Calculations on a random alloy of Sc0.5Cr0.5N (space group Fm-3m) with r2SCAN yield a V/N of 10.1 Å3/atom.
Calculations on substitutional tellurium on the arsenic site in Cd₂SiAs₄ (space group Pnma) (4c site at fractional coordinates (0.1, 0.25, 0.96), growth optimized for forming this defect) with r2SCAN with HSE06 band edges (remark: further charges may be stable) yield a formation energy with the Fermi level at midgap of 1.11 eV.
Calculations on the C₆H₈CdI₂N₄(100) surface (space group C2/c) (top layer H, then C, from the bulk band edges) with HSE06 yield an E_vac − E_CBM of 0.76 eV.
With r2SCAN, we obtain for the (001) surface of Fe2Rh4ZnGa (space group P4/mmm) (ending in FeZn over 2 Rh) a WF of 3.42 eV.
With r2SCAN, we obtain for the (0001) surface of Ba4SrCa8 (space group R-3m) (ending in Ba over Ca and Ca) an isotropic surface stress f (tensile positive) of 0.5 N/m.
Calculations on the Al₂Ca₅Si₃O₁₄(010) surface (space group C2/c) (top layer 2 O (out of 8 O), then 6 O (out of 8 O) and Ca) with r2SCAN yield an outward shift δz of outer O atoms with respect to mid-slab of -0.11 Å.
With r2SCAN with HSE06 band edges, we obtain for the oxygen self-interstitial in pyrochlore Sn₂Lu₂O₇ (remark: further charges may be stable) a transition level (0/-2) above E_v of 1.75 eV and a transition level (0/-2) below E_c of 2.67 eV.
With r2SCAN, we obtain for substitutional chlorine on the oxygen site in cuprite (Cu₂O) a metastable donor level (+1/0) above E_v of 0.02 eV.